SiO2 on strained Si0.75Ge0.25(001) lattice-matched in plane to Si, O atom (bonded to 2 Si at 1.60 to 1.61 Å with an angle of 146°; 3.8 Å from the defect's centre; 5.6 Å into the amorphous SiO2 from the interface) at interstitial H (charge -1; 4.3 Å into the amorphous SiO2 from the interface) in a stack by DFT-HSE06 (remark: one small model of the interface; the alloy is an ordered stand-in) => IAO partial charge on O in the ground state -0.92 e
m-HfO2(001) on a-SiO2, O atom (bonded to 1 H at 0.98 Å and 3 Hf at 2.13 to 2.55 Å; bonded to the added H; 3.1 Å into the monoclinic HfO2 from the interface) at an O vacancy with added 2 H (charge +4; 1.6 Å into the monoclinic HfO2 from the interface) in a stack by DFT-HSE06 (remark: one small model of the interface; the passivant doesn't stay bonded at the defect) => IAO partial charge on O in the ground state -0.74 e
a-Al2O3-coated a-SiO2, O atom (bonded to 3 Al at 1.78 to 1.85 Å; 2.5 Å from the defect's centre; 0.7 Å into the amorphous Al2O3 from the interface) at interstitial H (charge -1; 0.3 Å into the amorphous SiO2 from the interface) in a stack by DFT-HSE06 (remark: one small model of the interface; includes a wider rearrangement of the stack; atoms move off their sites) => IAO partial charge on O in the ground state -0.91 e
a-La2O3-coated a-SiO2, O atom (bonded to 4 La at 2.31 to 2.96 Å; 5.3 Å into the amorphous La2O3 from the interface) in a stack by DFT-HSE06 (remark: one small model of the interface) => IAO partial charge on O in the ground state -0.77 e
aluminum-doped HfO2/SiO2 on (001) silicon, O atom (bonded to 2 Hf at 1.88 to 1.98 Å with an angle of 136°; 4.0 Å into the amorphous HfO2 from the SiO2/HfO2 interface nearest the channel's upper face) in a stack by DFT-HSE06 (remark: one small model of the interface) => IAO partial charge on O in the ground state -0.69 e
SiO2/4H-SiC(11-20), O atom (bonded to 1 C at 1.20 Å; bonded to the added C; 1.8 Å into the amorphous SiO2 from the interface) at interstitial C (charge 0; 0.8 Å into the amorphous SiO2 from the interface) in a stack by DFT-HSE06 (remark: one small model of the interface; atoms move off their sites) => IAO partial charge on O in the ground state -0.39 e
Al2O3/In-terminated InAs(001), O atom (bonded to 3 Al at 1.78 to 1.82 Å; 1.4 Å into the amorphous Al2O3 from the interface) in a stack by DFT-HSE06 (remark: one small model of the interface) => IAO partial charge on O in the ground state -0.91 e
amorphous HfO2 on amorphous In3GaZn2O8, O atom (bonded to 4 Hf at 2.03 to 2.42 Å; 4.8 Å into the amorphous HfO2 from the interface) in a stack by DFT-HSE06 (remark: one small model of the interface) => IAO partial charge on O in the ground state -0.77 e
SiO2 on Si(001) under 1.5% biaxial tension, O atom (bonded to 1 H at 1.04 Å and 2 Si at 1.73 Å; bonded to the added H; 4.2 Å into the amorphous SiO2 from the interface) at interstitial H (charge +1; 4.7 Å into the amorphous SiO2 from the interface) in a stack by DFT-HSE06 (remark: one small model of the interface) => IAO partial charge on O in the ground state -0.79 e
amorphous HfO2 on amorphous InGaZnO4, O atom (bonded to 1 Ga at 1.83 Å and 2 In at 2.02 to 2.21 Å; 2.8 Å from the defect's centre; 5.1 Å into the amorphous InGaZnO4 from the interface) at an O vacancy (charge +2; 5.2 Å into the amorphous InGaZnO4 from the interface) in a stack by DFT-HSE06 (remark: one small model of the interface; includes a wider rearrangement of the stack; atoms move off their sites) => IAO partial charge on O in the ground state -0.81 e
ZrO2/SiO2 on Si(001), O atom (bonded to 1 Si at 1.57 Å and 1 Zr at 2.01 Å with an angle of 125°; 0.2 Å into the amorphous ZrO2 from the SiO2/ZrO2 interface nearest the channel's upper face) in a stack by DFT-HSE06 (remark: one small model of the interface) => IAO partial charge on O in the ground state -0.86 e
SiO2/Al0.25Ga0.75N (polar faces), O atom (bonded to 2 Si at 1.61 to 1.62 Å with an angle of 130°; 6.2 Å into the amorphous SiO2 from the interface at the N face (000-1) of Al0.25Ga0.75N) in a stack by DFT-HSE06 (remark: one small model of the interface) => IAO partial charge on O in the ground state -0.92 e
a-Al2O3-coated a-In3GaZn2O8, O atom (bonded to 1 H at 0.98 Å, 1 Zn at 1.95 Å and 1 In at 2.15 Å; bonded to the added H; 1.5 Å into the amorphous In3GaZn2O8 from the interface) at an O vacancy with added 2 H (charge +3; spin moment 1 μB; 1.9 Å into the amorphous In3GaZn2O8 from the interface) in a stack by DFT-HSE06 (remark: one small model of the interface; includes a wider rearrangement of the stack; the passivant doesn't stay bonded at the defect) => IAO partial charge on O in the ground state -0.88 e
a-Al2O3-coated a-InGaZnO4, O atom (bonded to 3 Al at 1.81 to 1.88 Å; 4.8 Å into the amorphous Al2O3 from the interface) in a stack by DFT-HSE06 (remark: one small model of the interface) => IAO partial charge on O in the ground state -0.88 e
Al2O3 on 4H-SiC(0001), O atom (bonded to 3 Al at 1.77 to 1.83 Å; 4.8 Å into the amorphous Al2O3 from the interface at the C face (000-1) of 4H-SiC) in a stack by DFT-HSE06 (remark: one small model of the interface) => IAO partial charge on O in the ground state -0.90 e
Si4O5N2 on Si(001), O atom (bonded to 2 Si at 1.64 to 1.67 Å with an angle of 119°; 0.3 Å from the defect's centre; 1.3 Å into the amorphous Si4O5N2 from the interface) at an N vacancy (charge +1; 1.0 Å into the amorphous Si4O5N2 from the interface) in a stack by DFT-HSE06 (remark: one small model of the interface; atoms move off their sites) => IAO partial charge on O in the ground state -0.90 e
amorphous HfO2 on amorphous Al2O3, O atom (bonded to 3 Hf at 2.06 to 2.15 Å; 0.7 Å into the amorphous HfO2 from the interface) in a stack by DFT-HSE06 (remark: one small model of the interface) => IAO partial charge on O in the ground state -0.76 e
a-Hf0.5Zr0.5O2-coated a-SiO2, O atom (bonded to 2 Zr at 2.05 to 2.37 Å and 2 Hf at 2.17 to 2.30 Å; 5.6 Å into the amorphous Hf0.5Zr0.5O2 from the interface) in a stack by DFT-HSE06 (remark: one small model of the interface) => IAO partial charge on O in the ground state -0.79 e
a-HfO2-coated a-InGa3Zn2O8, O atom (bonded to 2 Ga at 1.83 to 1.84 Å and 1 In at 2.25 Å; 2.9 Å from the defect's centre; 5.0 Å into the amorphous InGa3Zn2O8 from the interface) at an O vacancy (charge 0; 2.5 Å into the amorphous InGa3Zn2O8 from the interface) in a stack by DFT-HSE06 (remark: one small model of the interface) => IAO partial charge on O in the ground state -0.81 e
Al2O3/Al0.25Ga0.75N(0001) interface, O atom (bonded to 3 Al at 1.76 to 1.86 Å; 2.5 Å from the defect's centre; 2.9 Å into the amorphous Al2O3 from the interface at the N face (000-1) of Al0.25Ga0.75N) at an O vacancy (charge +2; 1.1 Å into the amorphous Al2O3 from the interface at the N face (000-1) of Al0.25Ga0.75N) in a stack by DFT-HSE06 (remark: one small model of the interface; the glass has partly ordered; includes a wider rearrangement of the stack) => IAO partial charge on O in the ground state -0.89 e
a-SiO2-coated a-InGaZnO4, O atom (bonded to 1 H at 0.99 Å and 2 In at 2.03 to 2.08 Å; bonded to the added H; 1.2 Å into the amorphous InGaZnO4 from the interface) at an O vacancy with added H (charge +3; 1.8 Å into the amorphous InGaZnO4 from the interface) in a stack by DFT-HSE06 (remark: one small model of the interface; includes a wider rearrangement of the stack; atoms move off their sites; the passivant doesn't stay bonded at the defect) => IAO partial charge on O in the ground state -0.77 e
layer of SiO2 on top of Si3N4, O atom (bonded to 2 Si at 1.67 Å and 1 Na at 2.37 Å; bonded to the added Na; 4.3 Å into the amorphous SiO2 from the interface) at interstitial Na (charge +1; 2.9 Å into the amorphous SiO2 from the interface) in a stack by DFT-HSE06 (remark: one small model of the interface) => IAO partial charge on O in the ground state -0.95 e
a-Al2O3-coated a-InGa3Zn2O8, O atom (bonded to 1 W at 1.88 Å, 1 Ga at 1.94 Å and 1 Zn at 1.96 Å; bonded to the added W; 1.8 Å into the amorphous InGa3Zn2O8 from the interface) at W on Ga's site with added H (charge +4; 2.8 Å into the amorphous InGa3Zn2O8 from the interface) in a stack by DFT-HSE06 (remark: one small model of the interface; includes a wider rearrangement of the stack; a lower structure may be missing) => IAO partial charge on O in the ground state -0.82 e
amorphous ZrO2 on amorphous SiO2, O atom (bonded to 2 Si at 1.63 to 1.64 Å with an angle of 129°; 6.1 Å into the amorphous SiO2 from the interface) in a stack by DFT-HSE06 (remark: one small model of the interface) => IAO partial charge on O in the ground state -0.93 e
SiO2/GaN (polar faces), O atom (bonded to 1 Si at 1.58 Å and 1 Ga at 1.81 Å with an angle of 133°; 2.9 Å from the defect's centre; 3.2 Å into the amorphous SiO2 from the interface at the N face (000-1) of GaN) at interstitial H (charge -1; 4.0 Å into the amorphous SiO2 from the interface at the N face (000-1) of GaN) in a stack by DFT-HSE06 (remark: one small model of the interface; atoms move off their sites) => IAO partial charge on O in the ground state -0.90 e
HfO2/Si(001) interface, O atom (bonded to 3 Hf at 1.96 to 2.19 Å; 2.2 Å into the amorphous HfO2 from the interface) in a stack by DFT-HSE06 (remark: one small model of the interface) => IAO partial charge on O in the ground state -0.72 e